DFT results

[r2SCAN meta-GGA] Hf4MnRh3 (space group P4/mmm): DOS within ~0.2 eV of EF = 0.575 states/eV per atom
[WC] PtAuPb₂ (space group No. 164): DOS within ~0.2 eV of EF = 0.450 states/eV per atom, Fermi velocity averaged over the Fermi surface = 8.380 10⁵ m/s
[GGA-PBEsol] SnSi₄CGe₄ (space group No. 119), +6.75% shear strain between [110] and [001]: DOS within ~0.2 eV of EF = 0.211 states/eV per atom, energy relative to the unstrained structure = 16.15 meV/atom, σ_shear = 3.646 GPa
[HSE06+D3(BJ)] gray As (space group R-3m), at 2 GPa: DOS within ~0.2 eV of EF = 0.037 states/eV per atom
[mBEEF] Zr₂Ir₂Al₃Ga (space group No. 8), +1% biaxial strain in the (010) plane: DOS within ~0.2 eV of EF = 0.442 states/eV per atom
[GGA-PBEsol] PdFe (space group No. 221), on the lattice of CoFe: DOS within ~0.2 eV of EF = 1.319 states/eV per atom, Fermi velocity averaged over the Fermi surface = 3.057 10⁵ m/s, near-EF spin polarization = -75.71 %, largest atomic spin magnetic moment = 2.694 Bohr magnetons [experiment: unstrained PdFe (CuAuI type, P4/mmm): ordered moment 2.85 μB (for Fe)]
[MS1] SnZrSe2Te2 (space group Cm): DOS within ~0.2 eV of EF = 0.246 states/eV per atom
[r2SCAN meta-GGA] Pd₅Au (space group No. 123): DOS within ~0.2 eV of EF = 1.629 states/eV per atom, Voigt–Reuss–Hill shear modulus = 39.83 GPa, polycrystalline Young's modulus (Hill) = 111.3 GPa, elastic stiffness coefficient c11 = 249.2 GPa, elastic stiffness coefficient c12 = 122.9 GPa, elastic stiffness coefficient c13 = 168.4 GPa
[vdW-DF-cx] Sc₂Pd₄ZnIn (space group No. 166), +1.5% biaxial strain in the (11-20) plane: DOS within ~0.2 eV of EF = 0.548 states/eV per atom
[DFT-LDA] ReCr₈ (space group No. 139): DOS within ~0.2 eV of EF = 0.846 states/eV per atom
[r2SCAN meta-GGA] AlNi₂Cu₅ (space group No. 12), at 10 GPa: DOS within ~0.2 eV of EF = 0.363 states/eV per atom
[GGA-PBEsol] Co2AsO6 (space group P-31m): DOS within ~0.2 eV of EF = 0.602 states/eV per atom, near-EF spin polarization = -58.61 %, largest atomic spin magnetic moment = 0.348 Bohr magnetons
[GGA-PBEsol] CGeSi₃ (space group No. 12), at 8 GPa: DOS within ~0.2 eV of EF = 0.138 states/eV per atom
[GGA-PBEsol] Lu₃TlC (space group No. 221): DOS within ~0.2 eV of EF = 0.118 states/eV per atom
[optB88-vdW] 1T-niobium(IV) selenide (space group No. 164), +2.4% uniaxial strain along [11-20], other dimensions held: DOS within ~0.2 eV of EF = 0.679 states/eV per atom, Fermi velocity averaged over the Fermi surface = 3.997 10⁵ m/s, energy relative to the unstrained structure = 4.989 meV/atom, axial stress under uniaxial loading (tensile positive) = 2.718 GPa
[TM] NiAuCo₃In (space group No. 187): DOS within ~0.2 eV of EF = 0.935 states/eV per atom, near-EF spin polarization = -58.54 %, largest atomic spin magnetic moment = 1.814 Bohr magnetons
[GGA-PBEsol] ScTa₆Nb₂ (space group No. 164), -1% uniaxial strain along [11-20]: DOS within ~0.2 eV of EF = 1.238 states/eV per atom, energy relative to the unstrained structure = 0.735 meV/atom, axial stress under uniaxial loading (tensile positive) = -1.270 GPa
[GFN1-xTB (tight binding)] InB₃N₂P₂ (space group No. 6) (remark: doubtful: it relaxed to a cell whose proportions differ from the given one's by over 8%): DOS within ~0.2 eV of EF = 0.257 states/eV per atom
[r2SCAN meta-GGA] MnPtCo₃Ni₃ (space group No. 38), on the lattice of MnFeCo3Ni3: DOS within ~0.2 eV of EF = 0.734 states/eV per atom, near-EF spin polarization = -55.80 %, largest atomic spin magnetic moment = 3.384 Bohr magnetons
[GGA-PBEsol] In₅N₂Sb₃ (space group No. 71) (remark: doubtful: the cells may differ in a second way, such as a distortion that only some of them made, so their differences needn't come from the stated change): DOS within ~0.2 eV of EF = 0.276 states/eV per atom
[sX-LDA] BaZrPI (space group R3m) (remark: doubtful: the average over energy may be far from the value at the Fermi level itself, and can even change the other way): DOS within ~0.2 eV of EF = 0.329 states/eV per atom
[vdW-DF-cx] MoRu₅ (space group No. 65), at 3 GPa: DOS within ~0.2 eV of EF = 1.098 states/eV per atom
[r2SCAN meta-GGA] ZnV₂Se₄ (space group No. 12): DOS within ~0.2 eV of EF = 0.444 states/eV per atom
[OFR2] tungsten diarsenide (WAs₂) (space group No. 12): DOS within ~0.2 eV of EF = 0.389 states/eV per atom
[GGA-PBEsol] CaEuFe₄Si₄ (space group No. 65), -3% biaxial strain in the (010) plane, other dimensions held (remark: doubtful: the average over energy may be far from the value at the Fermi level itself, and can even change the other way): DOS within ~0.2 eV of EF = 1.222 states/eV per atom
[optB88-vdW] AuGa₄Sb (space group No. 166), on the lattice of AuSn4Sb: DOS within ~0.2 eV of EF = 0.481 states/eV per atom
[r2SCAN meta-GGA] Cs₂NaVI₆ (space group No. 164) (remark: doubtful: the run may have ended in a false, metastable or unconverged electronic or spin state): DOS within ~0.2 eV of EF = 0.545 states/eV per atom, near-EF spin polarization = 99.96 %
[rMS-RPBEl] V₂WSi₆ (space group No. 21), +2% uniaxial strain along [001]: DOS within ~0.2 eV of EF = 0.501 states/eV per atom
[GGA-PBEsol] MnCu₃Te₄ (space group No. 111), on the lattice of MnFe3Te4: DOS within ~0.2 eV of EF = 0.494 states/eV per atom, near-EF spin polarization = 17.75 %, largest atomic spin magnetic moment = 3.015 Bohr magnetons, mL (most magnetic element) = 0.074 Bohr magnetons
[r2SCAN+rVV10] Nb2Ag (space group P4/nmm): DOS within ~0.2 eV of EF = 0.747 states/eV per atom
[r2SCAN meta-GGA] Ag₇Ga₂ (space group No. 164), -1% uniaxial strain along [0001]: DOS within ~0.2 eV of EF = 0.269 states/eV per atom, energy relative to the unstrained structure = 0.708 meV/atom, axial stress under uniaxial loading (tensile positive) = -1.105 GPa
[GGA-PBEsol] PtZn₂Sn (space group No. 194), on the lattice of PtZn2Ge (remark: doubtful: the k-mesh, or the interpolation on it, may be too coarse): DOS within ~0.2 eV of EF = 0.210 states/eV per atom